Task: estimate the r²SCAN+U+rVV10 result for triclinic W8AgCa5Ba2O32 [P1].
Answer: shear modulus 30 GPa and Young's modulus 80 GPa

Task: estimate the DFT (r2SCAN) result for trigonal AlPaC2 [P3m1].
Answer: shear modulus 67 GPa and Young's modulus 176 GPa

Task: estimate the DFT (r2SCAN) result for hexagonal InPt [P6/mmm].
Answer: shear modulus 64 GPa and Young's modulus 165 GPa

Task: estimate the r²SCAN+rVV10 result for tetragonal LaBaH3O [P4/nmm].
Answer: shear modulus 31 GPa and Young's modulus 79 GPa

Q: What does r²SCAN+rVV10 give for MgZnGa2Al2Te2Se6 [P-3m1]?
A: The shear modulus is 19 GPa and the Young's modulus is 49 GPa.

Task: estimate the DFT (r2SCAN) result for orthorhombic GaNiY [Pnma].
Answer: shear modulus 30 GPa and Young's modulus 83 GPa

Q: What does r²SCAN+rVV10 give for HgCdF4 [P4/mmm]?
A: The shear modulus is 28 GPa and the Young's modulus is 77 GPa.

Task: estimate the DFT (r2SCAN) result for tetragonal MoTaZr2Ba24O32 [P4/mmm].
Answer: shear modulus 40 GPa and Young's modulus 103 GPa